* orthorhombic vanadium silicide V5Si in Cmmm, #65: r²SCAN+rVV10 calculated band gap Eg 0.00 eV
* monoclinic La4Sc4SeS in C2/m, #12, on the lattice of La4Al4SeS: r2SCAN (remark: without LO-TO splitting) top zone-centre optical mode 343 cm-1